Crystal & Space group & System & Functional & Remark & Result & measured \\
\hline
L12 Ag₃In & - & cadmium replacing indium, 1 out of 8 & LDA & - & N(E) within ~0.4 eV of E_F 0.299 states/eV per atom & - \\
ordered PtSe₀.₂₅S₁.₇₅ & - & neutral antisite selenium on the sulfur sublattice (site 3 of 3) in a sheet, 36-atom supercell & PBEsol & doubtful & EA 4.8 eV & - \\
MoSTe & R3m & - & r²SCAN & - & calculated E_g^dir 1.457 eV & - \\
Ta₃B₂Al & C2/m & - & LDA & - & calculated band-gap energy 0.0 eV & - \\
HfTi₅N₆ & C2/m & (100) slab, 12.9 Å thick & PBE & - & N(E) within ~0.2 eV of E_F 0.444 states/eV per atom & - \\
ordered ZnS₀.₆Se₀.₄ & R3m & (112̄0) slab, 3.9 Å thick & PBE & - & calculated band-gap energy 3.0 eV & - \\
Zn₃SeTe₂ & Imm2 & - & MACE-MPA-0 (machine-learned potential) & without LO-TO splitting & highest Γ-point phonon frequency 197 cm⁻¹ & - \\
Hf4C3 & Fmmm & - & PBE & - & unit-cell parameter a 6.545 angstrom; b lattice parameter 6.543 angstrom; c-axis length 9.316 angstrom; ρ 12.49 g/cm3; mean nearest-neighbour distance 2.276 angstrom; average distance between C and its 6 nearest neighbours 2.308 angstrom & - \\
AgFeAs & P4/nmm & (001) slab, 18.3 Å thick & MACE-MPA-0 (machine-learned potential) & - & γ_surf 0.6 J/m² & - \\
beta-BaZn₂As₂ & - & neutral zinc vacancy, 25-atom supercell & PBE & - & N(E) within ~0.4 eV of E_F 0.284 states/eV per atom & - \\
Au₅CuSn₆ & P3̄m1 & (101̄0) slab, 3.8 Å thick & PBE & doubtful & N(E) within ~0.2 eV of E_F 0.668 states/eV per atom & - \\
rock-salt lithium fluoride & - & neutral fluorine vacancy, 32-atom supercell & PBEsol & - & calculated largest eigenvalue gap in the neighborhood of the Fermi level 5.906 eV; calculated electronic gap between occupied and empty levels 1.555 eV & undoped LiF (NaCl structure, Fm-3m): band gap 13.6 eV \\